Task: estimate the r2SCAN+rVV10 result for the reaction N-SiH(NMe2)2* + H → N-Si(NMe2)2* + H2 (hydrogen abstraction by a radical; following N-H* + SiH(NMe2)3 → N-SiH(NMe2)2* + HNMe2; the grafted Si is bonded to one NH of the surface) on β-Si3N4(0001) with mixed NH2 (6.0 per nm²) and NH (6.0 per nm²) termination (slab model with a 1.50 nm² lateral cell) (remark: not checked against measurements).
Answer: E(separated products) − E(separated reactants) -0.59 eV, ΔE_rxn from the separated reactants to the separated products, at the most favourable site found -0.64 eV, reaction energy from separated reactants to adsorbed products, before desorption -0.64 eV and ΔE_des of the gaseous product 0.05 eV

Task: estimate the RPBE result for the hop of a host Si atom into an adjacent Si vacancy in calcium silicide (CaSi) [Cmcm, #63] (3.9 Å hop along (0, 0, -1) in fractional coordinates) (remark: not checked against measurements).
Answer: migration barrier 1.99 eV